body-centered tetragonal NbO2 (space group I41/a) was studied in DFT (PBEsol) (remark: without LO-TO splitting), where its top zone-centre optical mode equals 747 cm^-1. Within SG4, Sr2SH2 (space group P-3m1) (remark: without LO-TO splitting) is found to have a top zone-centre optical mode of 857 cm^-1. AgTiHf (space group I4mm) was studied in MACE-MPA-0 (machine-learned potential) (remark: without LO-TO splitting), where its top zone-centre optical mode equals 238 cm^-1. C10H2F2O2S2 (space group C2/c) was studied in SevenNet-0+D3(BJ) (machine-learned potential) (remark: without LO-TO splitting), where its top zone-centre optical mode equals 3242 cm^-1. Within SevenNet-0+D3(BJ) (machine-learned potential), ZnAg2Ba2O2S2 (space group I4/mmm) (remark: without LO-TO splitting) is found to have a top zone-centre optical mode of 383 cm^-1. Hf2IrGe2 (space group P4/mbm) was studied in MACE-MPA-0 (machine-learned potential) (remark: without LO-TO splitting), where its top zone-centre optical mode equals 228 cm^-1. UNa2S3 (space group C2/m) was studied in MACE-MPA-0+D3(BJ) (machine-learned potential) (remark: without LO-TO splitting), where its top zone-centre optical mode equals 273 cm^-1. CdFe2Ti (space group P4/mmm) was studied in DFT (r2SCAN) (remark: doubtful: it relaxed to a cell whose proportions differ from the given one's by over 8%; without LO-TO splitting), where its top zone-centre optical mode equals 254 cm^-1. Within rVV10, VTiS4 (space group P-3m1) (remark: without LO-TO splitting) is found to have a top zone-centre optical mode of 384 cm^-1. Within MACE-MPA-0 (machine-learned potential), Ir2CoMoZr2Si3 (space group Amm2) (remark: without LO-TO splitting) is found to have a top zone-centre optical mode of 354 cm^-1. Within DFT (PBEsol), CuAu-ordered GaP0.5As0.5 (space group P-4m2) (remark: without LO-TO splitting) is found to have a top zone-centre optical mode of 344 cm^-1. Within MACE-MPA-0 (machine-learned potential), Cu2BaSe4 (space group I41/a) (remark: without LO-TO splitting) is found to have a top zone-centre optical mode of 238 cm^-1. ordered Pt3In0.5Al0.5 (space group P4/mmm) was studied in MACE-MPA-0 (machine-learned potential) (remark: without LO-TO splitting), where its top zone-centre optical mode equals 224 cm^-1. Within DFT (PBEsol), ordered In0.5Al0.5P0.75Sb0.25 (space group Cm) (remark: without LO-TO splitting) is found to have a top zone-centre optical mode of 423 cm^-1. TaBa2GeO6 (space group P4/mmm) was studied in MACE-MPA-0 (machine-learned potential) (remark: without LO-TO splitting), where its top zone-centre optical mode equals 631 cm^-1. Ag4Au3Mg2 (space group C2/m) was studied in EAM (force field) (remark: without LO-TO splitting), where its top zone-centre optical mode equals 299 cm^-1. NbZr2HfTe8 (space group P2/m) was studied in rVV10 (remark: without LO-TO splitting), where its top zone-centre optical mode equals 216 cm^-1. Within PET-OMat-S (machine-learned potential), Cu2Lu2S5 (space group P42/m) (remark: without LO-TO splitting) is found to have a top zone-centre optical mode of 328 cm^-1. Mg4S2SeTe (space group P3m1) (+2% biaxial strain in the (0001) plane) was studied in DFT (PBEsol) (remark: without LO-TO splitting), where its top zone-centre optical mode equals 349 cm^-1. Ca4BiSe2Cl (space group I4/mmm) was studied in DFT (PBEsol) (remark: without LO-TO splitting), where its top zone-centre optical mode equals 231 cm^-1. MgPd5Zn2 (space group I4/mmm) was studied in DFT (PBEsol) (remark: without LO-TO splitting), where its top zone-centre optical mode equals 267 cm^-1. Within PET-OMAD-S (machine-learned potential), GeSn8C3 (space group P3m1) (remark: without LO-TO splitting) is found to have a top zone-centre optical mode of 616 cm^-1. Within MACE-MPA-0 (machine-learned potential), RhMn4Ta5 (space group P4/mmm) (remark: without LO-TO splitting) is found to have a top zone-centre optical mode of 255 cm^-1. Within DFT (r2SCAN), NaRb2P (space group P63/mmc) (remark: without LO-TO splitting) is found to have a top zone-centre optical mode of 180 cm^-1. FeCoV (space group P4/nmm) was studied in MACE-MPA-0 (machine-learned potential) (remark: without LO-TO splitting), where its top zone-centre optical mode equals 234 cm^-1. CoNiAl2 (space group P4/mmm) was studied in DFT (r2SCAN) (remark: without LO-TO splitting), where its top zone-centre optical mode equals 392 cm^-1. Ba2Fe3O5 (space group Cmmm) was studied in PET-OMat-S (machine-learned potential) (remark: doubtful: it relaxed to a cell whose proportions differ from the given one's by over 8%; without LO-TO splitting), where its top zone-centre optical mode equals 537 cm^-1. Rh8Li3ZnGe4 (space group I4/mmm) was studied in DFT (PBEsol) (remark: without LO-TO splitting), where its top zone-centre optical mode equals 446 cm^-1. Within DFT (PBEsol), PtCd2SSe2 (space group P-3m1) (remark: without LO-TO splitting) is found to have a top zone-centre optical mode of 186 cm^-1. Within PET-OMat-S (machine-learned potential), Mn8Ge (space group I4/mmm) (remark: without LO-TO splitting) is found to have a top zone-centre optical mode of 285 cm^-1. ZrSiC2 (space group P-4m2) was studied in DFT (r2SCAN) (remark: without LO-TO splitting), where its top zone-centre optical mode equals 738 cm^-1. NaTiSe2 (space group C2/c) was studied in PET-OMat-S (machine-learned potential) (remark: without LO-TO splitting), where its top zone-centre optical mode equals 312 cm^-1.